{"formula": "C14H14Cl2Sn", "sg": "C2/c", "xc": "r2SCAN+rVV10", "E(VB) − E(VB−1) [eV]": 0.00}
{"formula": "Bi2(SeO3)2(SeO4)", "sg": "C2/c", "xc": "DFT-r2SCAN", "E(VB) − E(VB−1) [eV]": 0.00}
{"formula": "KAgS2", "sg": "C2/c", "xc": "r2SCAN+rVV10", "E(VB) − E(VB−1) [eV]": 0.86}
{"formula": "C7H8N4S", "sg": "P21", "xc": "r2SCAN+rVV10", "E(VB) − E(VB−1) [eV]": 0.15}
{"formula": "Na3Tl3SnO8", "sg": "R-3m", "xc": "DFT-r2SCAN", "E(VB) − E(VB−1) [eV]": 0.00}
{"formula": "C7H3N2O6Rb", "sg": "C2/c", "xc": "r2SCAN+rVV10", "E(VB) − E(VB−1) [eV]": 0.00}
{"formula": "C7H5ClN2O", "sg": "P21/c", "xc": "r2SCAN+rVV10", "E(VB) − E(VB−1) [eV]": 0.00}
{"formula": "BaSnSi3O9", "sg": "P-6c2", "xc": "DFT-r2SCAN", "E(VB) − E(VB−1) [eV]": 0.12}